Computed values

At the DFT-PBE level, orthorhombic BaI2 (Pnma) shows a calculated band gap of 3.53 eV. According to DFT-PBE, LuPaIr2 (Amm2) has a calculated band gap of 0.00 eV. According to hybrid DFT (HSE06), TlGeTe2 (C2/c) has a calculated band gap of 0.00 eV. At the DFT (r2SCAN) level, LaO(O2) (Cmcm) shows a calculated band gap of 0.52 eV. At the hybrid DFT (HSE06) level, BaBeO2 (I-42d) shows a calculated band gap of 5.11 eV. According to r2SCAN+rVV10, ErBi2O4Cl (P4/mmm) (remark: 4f levels left out) has a calculated band gap of 1.83 eV. At the evGW0 level, Li2SrCaH6 (P4/mmm) shows a calculated band gap of 3.72 eV. At the hybrid DFT (HSE06) level, ZnSnP2 (R3m) shows a calculated band gap of 0.51 eV. In experiments on ZnSnP2 (chalcopyrite, I-42d), the band gap is 1.45 eV (300 K, direct, undoped). At the hybrid DFT (HSE06) level, NaBaP (P-62m) shows a calculated band gap of 1.56 eV. According to hybrid DFT (HSE06), Rb2PbMo2O8 (R-3m) has a calculated band gap of 4.70 eV. According to hybrid DFT (HSE06), Sr2EuSnS4 (P2/m) has a calculated band gap of 1.73 eV. At the hybrid DFT (HSE06) level, BaFe2OS2 (Pmmn) shows a calculated band gap of 2.89 eV. According to DFT (r2SCAN), Zr2VCo3 (R-3m) has a calculated band gap of 0.00 eV. At the DD-r2SCANH with spin-orbit coupling level, SrBe2(PO4)2 (P-3) shows a calculated band gap of 10.19 eV. At the DD-RSH-CAM with spin-orbit coupling level, CsAlS2 (P-43m) shows a calculated band gap of 5.98 eV. At the DFT (r2SCAN) level, Np2Se5 (P42/nmc) shows a calculated band gap of 0.00 eV. According to DFT (r2SCAN), Zr2O (P312) has a calculated band gap of 0.00 eV. According to hybrid DFT (HSE06), DyLuS3 (R3) (remark: 4f levels left out) has a calculated band gap of 3.07 eV. At the hybrid DFT (HSE06) level, Cs2AgLaCl6 (Fm-3m) shows a calculated band gap of 5.19 eV. According to GW (G0W0@HSE06), Ge2SbTe2 (R3m) (start: HSE06) has a calculated band gap of 0.42 eV. At the hybrid DFT (HSE06) level, Ti2Fe3Sb2 (R3m) shows a calculated band gap of 0.00 eV. According to DFT (r2SCAN), KLiS (P63/mmc) has a calculated band gap of 3.36 eV. According to hybrid DFT (HSE06), SrZnSbH (Cm) has a calculated band gap of 1.78 eV. At the hybrid DFT (HSE06) level, HgBr (I4/mmm) shows a calculated band gap of 2.89 eV. According to DFT-PBE, CaCo2B2 (Fddd) has a calculated band gap of 0.00 eV. According to hybrid DFT (HSE06), Rb2Ag(CN)2 (P-1) has a calculated band gap of 3.31 eV. According to r2SCAN+rVV10, CsInBiSb (Pc) has a calculated band gap of 0.74 eV. At the DFT-PBE level, NiRh (I41/amd) shows a calculated band gap of 0.00 eV. According to an optimally tuned hybrid with spin-orbit coupling, KZnBe3F9 (P-6c2) has a calculated band gap of 12.80 eV. At the hybrid DFT (HSE06) level, TlCuS (Pnma) shows a calculated band gap of 1.29 eV. According to hybrid DFT (HSE06), LiCaAlAs2 (P3m1) has a calculated band gap of 1.14 eV. At the hybrid DFT (HSE06) level, Sr2CaBr6 (Pnma) shows a calculated band gap of 5.67 eV.